At the rSCAN level, B4 Co3 Fe4 Pd1 [Amm2] (remark: doubtful: it includes the strain energy of another functional's geometry) shows a ΔHf of -0.16 eV per atom.
At the hybrid DFT (HSE06) level, Hf1 Se1 Ta1 Te3 [Pm] (remark: doubtful: it includes the strain energy of another functional's geometry) shows a ΔHf of -0.80 eV per atom.